a vacuum-separated ZrO2 (100) slab containing 6 cation planes and constructed from the non-centrosymmetric orthorhombic structure (space group Pca2_1) (2 Ga_Zr (2nd cation layer) + 1 V_O per 1×2 cell, cell area 51 Å², clean slab, polar axis ∥ [001]) was studied in one-shot HSE06 on r2SCAN+rVV10 orbitals and geometries (remark: not checked against measurements; includes the doped film's leaving its phase), where its solution energy (taking up β-Ga2O3 and giving off monoclinic ZrO2) equals 0.263 eV per Ga.
a freestanding (-111)-oriented monoclinic Hf0.5Zr0.5O2 (P21/c) thin film with a thickness of 6 cation layers (alternating Hf/Zr cation planes, unpassivated, 2 Ga_Hf + 1 V_O per 44 Å² surface cell, dopants in the top cation layer) was studied in LDA on r2SCAN+rVV10 geometries (remark: not checked against measurements), where its solution energy (taking up β-Ga2O3 and giving off monoclinic HfO2) equals 0.505 eV per Ga and its change on doping in the vacuum-level step (face near the dopants minus far face) equals 0.15 eV.